Simulation summary

Compound; Space group; Case; Method; Result
Al2InGaO6; R3; at 2 GPa; PBEsol; "lattice constant a 5.021 Å; lattice constant c 13.37 Å; density 5.707 g/cm³; mean distance to the nearest neighbour 1.917 Å; shortest distance from Al to its first shell of neighbours 1.884 Å; longest distance from Al to its first shell of neighbours 1.999 Å"
In2CS; P3m1, trigonal; -1% (0001) biaxial strain; PBEsol; "lattice constant a 3.752 Å; lattice constant c 6.654 Å; density 5.602 g/cm³; mean distance to the nearest neighbour 2.261 Å; shortest distance from S to its first shell of neighbours 2.538 Å; longest distance from S to its first shell of neighbours 2.748 Å"